HfTi4Se5Te5 (P3m1) by DFT (LDA) => density of states within about 0.4 eV of the Fermi level 0.491 states/eV per atom
NiZnGa (P4_2/mmc), substitutional Fe impurity at the Ni site (FeNi), 12.5% Fe by MS-PBEl => density of states within about 0.4 eV of the Fermi level 0.379 states/eV per atom
Li2HgHF6 (C2/m), neutral F monovacancy (VF) (next to 1 Hg and 2 Li), 30-atom cell by vdW-DF2 => density of states within about 0.4 eV of the Fermi level 0.189 states/eV per atom
Y2HfC3 (C2/m) by OFR2 => density of states within about 0.4 eV of the Fermi level 0.621 states/eV per atom
Sr2Zn3Ga4Ge (P-4m2), neutral Ge antisite on the Zn site (GeZn) (4-fold site), 30-atom cell by hybrid DFT (HSE06) => density of states within about 0.4 eV of the Fermi level 0.254 states/eV per atom
tetragonal Al (I4/mmm), substitutional Bi, 1 in 36 by DFT (r2SCAN) => density of states within about 0.4 eV of the Fermi level 0.368 states/eV per atom
NbW2MoS8 (Pmm2) by rev-vdW-DF2 => density of states within about 0.4 eV of the Fermi level 0.300 states/eV per atom
Mg7Zn (P-6m2), neutral Mg-on-Zn antisite, 48-atom cell by DFT (LDA) (remark: doubtful) => density of states within about 0.4 eV of the Fermi level 0.344 states/eV per atom
Ba2Pt3AgSn4 (P-4m2), neutral Sn-on-Pt antisite (5-fold site), 30-atom cell by hybrid DFT (HSE06) => density of states within about 0.4 eV of the Fermi level 0.408 states/eV per atom
Ag3Cu7 (R-3m), substitutional Mn impurity at the Cu site (MnCu) (site 1 of 4), 14.3% Mn by BEEF-vdW => density of states within about 0.4 eV of the Fermi level 0.390 states/eV per atom, spin polarisation near the Fermi level -18.31 %, net spin moment of the cell 3.586 μB, largest spin moment on one atom 3.375 μB
NiAgCu3 (Cm) by DFT (r2SCAN) => density of states within about 0.4 eV of the Fermi level 0.508 states/eV per atom, spin polarisation near the Fermi level -34.05 %, largest spin moment on one atom 0.488 μB
In5As3Sb2 (C2/m), neutral Sb monovacancy (VSb), 30-atom cell by DFT (LDA) => density of states within about 0.4 eV of the Fermi level 0.470 states/eV per atom
Ta3W (P4/mmm), neutral N interstitial, 32-atom cell by DFT-PBEsol => density of states within about 0.4 eV of the Fermi level 0.935 states/eV per atom
iron disilicide (FeSi2) (P4/mmm), substitutional As impurity at the Si site (AsSi), 1 in 16 by HISS (remark: doubtful: the cells may be in different spin or electronic states, so their differences needn't come from the stated change) => density of states within about 0.4 eV of the Fermi level 0.090 states/eV per atom
YMn2Al5 (I4/mmm) by HSE12s => density of states within about 0.4 eV of the Fermi level 0.320 states/eV per atom, spin polarisation near the Fermi level -33.85 %, largest spin moment on one atom 4.076 μB
LaSc2Zn (P4/mmm), neutral La monovacancy (VLa), 32-atom cell by DFT (LDA) => density of states within about 0.4 eV of the Fermi level 1.295 states/eV per atom
Ti3RuPd4 (P4/mmm) by hybrid DFT (HSE06) => density of states within about 0.4 eV of the Fermi level 0.347 states/eV per atom
Hf2Zn3In (Fmmm) by vdW-DF3-opt2 => density of states within about 0.4 eV of the Fermi level 0.497 states/eV per atom
HfAgZn (P-62m), neutral Ag monovacancy (VAg) (next to 2 Ag, 3 Hf and 6 Zn), 27-atom cell by hybrid DFT (HSE06) => density of states within about 0.4 eV of the Fermi level 0.538 states/eV per atom
Hf6FeNi (C2/m), neutral Hf monovacancy (VHf) (12-fold site), 32-atom cell by r2SCAN+rVV10 => density of states within about 0.4 eV of the Fermi level 0.942 states/eV per atom
Ti3VN4 (Cmmm) by DFT (r2SCAN) => density of states within about 0.4 eV of the Fermi level 0.485 states/eV per atom
MgCoZn12 (C2/m) by OFR2 => density of states within about 0.4 eV of the Fermi level 0.280 states/eV per atom
CaLaIr4P4 (P4/mmm) by OFR2 => density of states within about 0.4 eV of the Fermi level 0.502 states/eV per atom
ZrAuIn (P6_3/mmc), neutral In monovacancy (VIn), 36-atom cell by hybrid DFT (HSE06) => density of states within about 0.4 eV of the Fermi level 0.368 states/eV per atom
Mg2Pd3Sn3 (P6_3/mcm) by DFT (r2SCAN) => density of states within about 0.4 eV of the Fermi level 0.320 states/eV per atom
In3GaP2Sb2 (R3m) by mTASK => density of states within about 0.4 eV of the Fermi level 0.017 states/eV per atom
La3YPt8 (Cm) by rMS-RPBEl => density of states within about 0.4 eV of the Fermi level 0.482 states/eV per atom
ScCrO4 (I4_1/amd), substitutional vanadium impurity at the Cr site, 1 in 6 by HSE12 => density of states within about 0.4 eV of the Fermi level 0.000 states/eV per atom, net spin moment of the cell 5 μB, largest spin moment on one atom 0.861 μB
HfPtAl (P-62c), substitutional Au impurity at the Pt site (AuPt) (9-fold site), 1 in 12 by DFT (r2SCAN) => density of states within about 0.4 eV of the Fermi level 0.340 states/eV per atom
BaCuBi (P-6m2), substitutional Ag impurity at the Cu site (AgCu), 1 in 8 by DFT (r2SCAN) => density of states within about 0.4 eV of the Fermi level 0.267 states/eV per atom
Ti8Ir2Ga (C2/m) by hybrid DFT (HSE06) => density of states within about 0.4 eV of the Fermi level 0.592 states/eV per atom
Ti2CuSn (P4/mmm), Au substituting for Cu, 1 in 8 by hybrid DFT (HSE06) => density of states within about 0.4 eV of the Fermi level 0.708 states/eV per atom